Task: estimate the RPBE//rev-vdW-DF2 result for CH2CH(O)CCH* dissociation to CHCCH(CH)O* + H* at the (100) surface of rhodium (remark: not checked against measurements).
Answer: ΔrE for separately adsorbed species 0.08 eV